r2SCAN+U predicts that AgCo2GaF8 (space group C2/m) has a conduction-band effective mass of 0.50 m_0.
r2SCAN gives ErPdSn (space group P-62m) a reflectivity at 450 nm of 42 %, a reflectivity at 550 nm of 47 %, a reflectivity at 633 nm of 57 % and a reflectivity at 650 nm of 59 %.
r2SCAN predicts that TiPt3Zn2 (space group P-3m1) has a mean Bader charge on titanium atoms of 1.66 e, a mean Bader charge on platinum atoms of -0.96 e and a mean Bader charge on zinc atoms of 0.61 e.
r2SCAN gives Ti2Fe3Ge (space group P63/mmc) a compression modulus of 148 GPa.
r2SCAN predicts that NaMgGa(SO4)3 (space group R3c) has an electron eff. mass (ab plane) of 0.52 m_0 and a m_e* along c of 0.56 m_0.
r2SCAN predicts that LiPN2 (space group P43212) has a formation energy from the elements of -0.9 eV atom⁻¹.
r2SCAN+rVV10 predicts that PbHg2S2I2 (space group P4/mbm) has an electron density-of-states effective mass of 0.31 m_0, a conduction band effective density of states N_c at 300 K of 4.3e+18 cm⁻³, an energy of the next conduction band above the lowest one of 0.17 eV, a hole effective mass of 1.7 m_0, a hole density-of-states effective mass of 3.5 m_0 and a 300 K effective density of valence-band states N_V of 1.6e+20 cm⁻³.
r2SCAN gives BaZn2AlSn (space group I4mm) a bare plasma frequency ω_pl of 4.48 eV, a r.m.s. Fermi speed of 7.44 ×10⁵ m/s, a ρ_0 × λ of 19.0 ×10⁻¹⁶ Ω m², a ħω_p,min of 4.14 eV, a largest principal plasma frequency of 4.65 eV and a ρλ along the most favorable axis of 18.4 ×10⁻¹⁶ Ω m².
r2SCAN gives Na2H2S (space group I4/mmm) a size of the H NMR quadrupolar coupling C_Q of 0.205 MHz, a highest H NQR frequency of 0.154 MHz, a zz component of the S electric-field-gradient tensor in its principal axis system of 0.88 ×10²¹ V/m², a quadrupole asymmetry parameter for sulfur of 0.00, a size of the S NMR quadrupolar coupling C_Q of 1.48 MHz and a highest S NQR frequency of 0.742 MHz.
r2SCAN+U predicts that SrV(AsO4)2 (space group C2/m) has an electron density-of-states effective mass of 6.7 m_0, a conduction band effective density of states N_c at 300 K of 4.3e+20 cm⁻³, an energy difference from the first conduction band to the next with the same spin of 0.16 eV, a hole effective mass of 8.1 m_0, a hole density-of-states effective mass of 8.3 m_0 and a 300 K effective density of valence-band states N_V of 6e+20 cm⁻³.
r2SCAN gives Rh2CrSn (space group I4/mmm) a resistivity–mean free path product along the worst axis of 27.8 ×10⁻¹⁶ Ω m².
r2SCAN+rVV10 predicts that RbTlHgBr4 (space group P21/m) has a formation energy from the elements of -1.1 eV atom⁻¹.
HSE06 gives MgCrF6 (space group R-3) a calculated bandgap energy of 3.1 eV.
r2SCAN predicts that Sr2Pt4Si3Sb (space group P-4m2) has a real part of the dielectric function at 633 nm of -8.8 and an imaginary part of the dielectric constant at a wavelength of 633 nm of 15.
r2SCAN predicts that SiO2 (space group C222) has an elastic modulus c44 of 10.2 GPa, an elastic modulus c55 of 44.3 GPa and an elastic modulus c66 of 17.6 GPa.
r2SCAN gives ordered Mg0.5Zn0.5Ga (space group P4/mmm) a size of the Ga NMR quadrupolar coupling C_Q of 9.83 MHz and a highest Ga NQR frequency of 4.95 MHz.